Simulation summary

Within r2SCAN + SOC, GaSe in P-6m2 is found to have an intrinsic electron or hole concentration at 900 K of 8.9e+15 per cm³.